DFT results

At the GGA-PBEsol level, the band of the O-H stretch of hydrogen-bonded OH bonded to Si (the higher in wavenumber of 2 such; one mode per cell) at the reacting site after the step O-H* + Hf(OiPr)4 → O-Hf(OiPr)3* + iPrOH on alpha-cristobalite SiO2 (101) surface carrying 4.9 × 10¹⁴ single silanols/cm² (1.6 nm² cell) (remark: not checked against measurements; another conformer than in r2SCAN+rVV10; the product may have lower forms) shows an IR band intensity per simulation cell (electric field along the surface normal) of 240 km/mol.